one Ag adatom on free-standing monolayer 1H-MoS2 with two S vacancies, one per face at the closest possible separation, under 2% biaxial tensile strain, at the first-order saddle point of the penetration path by r²SCAN+rVV10 => vertical distance from the sheet midplane 0.00 Å, net Bader charge of Ag -0.28 e, μ_Ag (Hirshfeld) 0.09 μ_B, N↑ − N↓ 1 μ_B, nearest-neighbour Ag–Mo distance 2.54 Å, E_def of the sheet 3.46 eV
one Nb atom on a free-standing 1H-WS2 monolayer with an S tetravacancy, two adjacent sites vacant in both the top and bottom faces, at the first-order saddle point of the penetration path by r²SCAN+rVV10 => vertical distance from the sheet midplane 0.38 Å, net Bader charge of Nb 1.06 e, μ_Nb (Hirshfeld) 0.04 μ_B, N↑ − N↓ 1 μ_B, nearest-neighbour Nb–W distance 2.43 Å, nearest-neighbour Nb–S distance 2.46 Å
one He atom on free-standing graphene with a 21.8° tilt boundary of pentagons and heptagons, physisorbed by r²SCAN+rVV10 => distance d from the membrane midplane 2.98 Å, off-center distance from the middle of the defect, parallel to the surface 0.02 Å, net Bader charge of helium 0.00 e, nearest-neighbour He(guest)–C(sheet) separation 3.30 Å, maximum atomic displacement in the sheet 0.04 Å, total m_spin 0.00 μ_B
lone Ga atom on a substrate-free pristine 1T-TiS2 single layer, at the first-order saddle point of the penetration path by r²SCAN+rVV10 => vertical distance from the sheet midplane 0.06 Å, net Bader charge of Ga 0.99 e, nearest-neighbour Ga–S distance 2.13 Å, nearest-neighbour Ga–Ti distance 2.39 Å, E_def of the sheet 4.34 eV
single Cu adatom on a free-standing pristine 1H-TaS2 monolayer, relaxed adsorption geometry by rev-vdW-DF2 (remark: the same calculation in r2SCAN+rVV10 missed its lab check) => vertical distance from the sheet midplane 2.67 Å
lone Ta atom on a substrate-free pristine 1T-HfS2 single layer, at the first-order saddle point of the penetration path by r²SCAN+rVV10 => vertical distance from the sheet midplane 0.12 Å, net Bader charge of Ta 1.51 e, nearest-neighbour Ta–S distance 2.36 Å, nearest-neighbour Ta–Hf distance 2.69 Å, E_def of the sheet 6.77 eV
single Rh atom on freestanding monolayer 1H-MoS2 with a V_Mo defect, at the site with the largest binding energy by r²SCAN+rVV10 => vertical distance from the sheet midplane 0.24 Å, net Bader charge of Rh 0.39 e, μ_Rh (Hirshfeld) 0.12 μ_B, N↑ − N↓ 1 μ_B, nearest-neighbour Rh–S distance 2.28 Å, nearest-neighbour Rh–Mo distance 2.85 Å
Sn on free-standing graphene with a quadruple vacancy formed by removing one C and its three nearest neighbours, relaxed adsorption geometry by r²SCAN+rVV10 (remark: this method missed its lab check) => vertical distance from the sheet midplane 1.60 Å
single krypton atom on a perfect, unsupported hexagonal SiO2 double layer, at the maximum of the minimum-energy path through the sheet by r²SCAN+rVV10 => distance d from the membrane midplane 2.07 Å, net Bader charge of krypton 0.01 e, nearest-neighbour Kr(guest)–O(sheet) separation 2.77 Å, nearest-neighbour Kr(guest)–Si(sheet) separation 3.11 Å, pore expansion (mean in-plane displacement of the nearest atoms away from the guest) 0.09 Å, maximum atomic displacement in the sheet 0.16 Å
lone Mn atom on a substrate-free pristine 1T-TiS2 single layer, at the first-order saddle point of the penetration path by r²SCAN+rVV10 => vertical distance from the sheet midplane 0.00 Å, net Bader charge of Mn 0.87 e, μ_Mn (Hirshfeld) 3.43 μ_B, N↑ − N↓ 3 μ_B, nearest-neighbour Mn–S distance 2.28 Å, nearest-neighbour Mn–Ti distance 2.45 Å
one Al atom on free-standing monolayer 1H-WS2 with a vacancy of one W and all its six S neighbours, where it lands by r²SCAN+rVV10 (remark: this method missed its lab check) => vertical distance from the sheet midplane 0.00 Å
one Mo atom on free-standing monolayer 1H-MoTe2 with one Mo vacancy, at the transition state for passing through by r²SCAN+rVV10 => vertical distance from the sheet midplane 2.13 Å, net Bader charge of Mo 0.67 e, μ_Mo (Hirshfeld) 2.85 μ_B, N↑ − N↓ 2 μ_B, nearest-neighbour Mo–Te distance 2.58 Å, E_def of the sheet 1.32 eV